First-principles data

hexagonal FeCoP (P-62m, #189) by DFT-r2SCAN → μ_0M_s 0.80 T, DOS spin polarization at EF -54 %
hexagonal Ta2Fe3Co (P63/mmc, #194) by DFT-r2SCAN → μ_0M_s 1.19 T, DOS spin polarization at EF 3 %
monoclinic CeBePuN3 (P21/m, #11) by DFT-r2SCAN → μ_0M_s 0.71 T, DOS spin polarization at EF 96 %
cubic UIr2Zn20 (Fd-3m, #227) by DFT-r2SCAN → μ_0M_s 0.084 T, DOS spin polarization at EF 22 %
rhombohedral BaCuAl2 (R-3m, #166) by DFT-r2SCAN → μ_0M_s 0.088 T, DOS spin polarization at EF -6 %
monoclinic KZr2F8 (C2/m, #12) by DFT-r2SCAN → μ_0M_s 0.084 T, DOS spin polarization at EF 100 %
cubic Li4Ag3CaF12 (Im-3, #204) by DFT-r2SCAN → μ_0M_s 0.16 T
Tl4MnPu3O12 (Im-3m) by r2SCAN+U → μ_0M_s 0.42 T
tetragonal Y4ScAg (P4/mmm, #123) by DFT-r2SCAN → μ_0M_s 0.048 T, DOS spin polarization at EF -9 %
rhombohedral Li4Pu3SbS8 (R-3m, #166) by DFT-r2SCAN → μ_0M_s 0.51 T
tetragonal CrNi9Cu2 (P4/mmm, #123) by DFT-r2SCAN → μ_0M_s 0.60 T, DOS spin polarization at EF -41 %
trigonal Nb2VTe2Se4 (P3m1, #156) by r2SCAN+rVV10 → μ_0M_s 0.038 T, DOS spin polarization at EF -44 %